Simulation summary

Calculations on C on Sb's site in AlSb (space group F-43m) (charge -1, no free-carrier scattering, 1e20 defects/cm³, 300 K, relaxation-time approximation) with r²SCAN + T-matrix and Boltzmann transport (remark: this method missed its lab check on dopants that give free carriers; the defect's scattering is probably a little low) yield a frequency up to which the spectral thermal conductivity integrates to 50% of κ_lat of 1.1 THz and a phonon mean free path Λ corresponding to a normalized cumulative thermal conductivity of 50% of 610 nm.
Calculations on a single H2O molecule on a free-standing h-BN monolayer with a pore formed by removing one six-membered ring and passivating each of the 6 edge atoms with one H with rev-vdW-DF2 on r²SCAN+rVV10 geometries (remark: r2SCAN+rVV10 missed its lab check on the few such cases measured) yield an E(physisorbed system) − E(clean surface) − E(free adsorbate) of -0.208 eV.
With ωB97M-V//PBE0-D3(BJ), we obtain for the gas-phase reaction TiI4 + H2 → TiHI3 + HI (remark: not checked against measurements) an enthalpy of activation at 298 K (one step, relative to separated reactants) of 156.7 kJ mol⁻¹, a single-step activation free energy from separated reactants at 298 K and 1 bar of 186 kJ mol⁻¹, a single-step activation free energy from separated reactants at 500 K and 1 bar of 206 kJ mol⁻¹ and a single-step activation free energy from separated reactants at 700 K and 1 bar of 227 kJ mol⁻¹.
With r²SCAN+rVV10, we obtain for WCl6 on β-Si3N4(0001) with surface coverages of 6.0 NH2/nm² and 6.0 NH/nm² (adsorbed as the whole molecule, 0.67 per square nanometre) (remark: the gap nearly closes, so it's sensitive to the cell and method) a surface distortion energy of 0.09 eV, a distortion energy of the adsorbate, E_dist,ads of 0.04 eV, an interaction energy between the deformed adsorbate and the deformed surface of -0.91 eV and an Ec^nl contribution to E_ads of -0.33 eV.
Calculations on substitutional Zn (Zn_Ge) in α-Ge (net charge -2 e) with HSE06 hybrid DFT yield an interatomic separation r(Zn-Ge) for the 4 Ge atoms closest to Zn of 2.39 Å and a Zn–Ge bond-stretching force constant (4 nearest Ge neighbours) of 6.4 eV/Å².
With HSE06 on r²SCAN geometries, we obtain for an O atom (bonded to 1 In, 2 Ga and 1 Zn; to 2 Ga and 1 Zn without the defect; 2.84 Å from the defect) at an O vacancy holding two H (charge +2; as one H on metal and a hydroxyl; the missing O was bonded to 2 Ga and 1 Zn; nearest metals Ga at 1.9 Å, Ga at 2.0 Å, Zn at 2.9 Å, Ga at 3.3 Å and Ga at 3.3 Å) in non-crystalline In–Ga–Zn oxide with [In]:[Ga]:[Zn] = 1:3:2 (remark: such values missed their lab check; a learned potential made the glass) an electric quadrupole coupling constant C_Q of the O-17 nucleus of -3.91 MHz.
With r²SCAN+rVV10, we obtain for a freestanding ZrO2 membrane with (100) faces and 6 cation layers, derived from the monoclinic P21/c polymorph (with 2 adsorbed H2O per face in a 28 Å² surface unit cell) (remark: not checked against measurements) a ⟨d_bond⟩ in cation layer 1 from the surface (both faces averaged) of 2.148 Å, a ⟨d_bond⟩ in cation layer 2 from the surface (both faces averaged) of 2.141 Å and a ⟨d_bond⟩ in cation layer 3 from the surface (both faces averaged) of 2.143 Å.
Calculations on F on O's site in Pb2ZrTiO6 (space group R3m) (on the 9b site with 1 Ti + 1 Zr neighbours at a mean 2.05 Å) with r²SCAN with HSE06 band edges + a polaron self-interaction correction (remark: such peaks were too low in GaN; this method missed its lab check on levels) yield a PL peak position for radiative hole capture by the 0 charge state of 2.45 eV.
With LAK on r²SCAN geometries, we obtain for a Ga atom (bonded to 5 O at 1.83 to 2.28 Å) in amorphous Ga2O3 (defect-free, quenched sample 2) (remark: such values missed their lab check; a learned potential made the glass) a C_Q(⁷¹Ga) of -15.3 MHz.
Calculations on molecular N2 trapped interstitially in an amorphous In/Ga/Zn oxide, In:Ga:Zn = 2:3:1 (averaged over sites adjacent to voids, EF at the CBM, relative to N2 gas) with HSE06 hybrid DFT (remark: a learned potential made the glass; not checked against measurements; without dispersion) yield a defect formation energy E^f[X^q] for q = 0 of 1.31 eV.
With HISS, we obtain for interstitial O in amorphous In-Ga-Zn-O with an In:Ga:Zn atomic ratio of 3:1:1 (site that forms a peroxide in charge state 0, with one O bonded to Ga at 2.08 Å and In at 2.11 Å and the other to In at 2.18, 2.24 and 2.43 Å) (remark: a learned potential made the glass; not checked against measurements, and a related check on crystals missed; a single hole may be bound too weakly; one site in one model; a lower form of another sort isn't counted) a charge-state transition level (−/0) under the CBM of 1.31 eV, a charge-state transition level (2−/−) under the CBM of 1.61 eV, a charge-state transition level (−/0) referenced to the VBM of 1.93 eV and a charge-state transition level (2−/−) referenced to the VBM of 1.62 eV.
Calculations on the gas-phase ion-pair formation e⁻ + In(vinyl)2 → In(vinyl)⁺ + C2H3⁻ + e⁻ with CCSD(T)//ωB97X-D3(BJ) (remark: not checked against measurements) yield a thermochemical threshold at 0 K of 8.25 eV.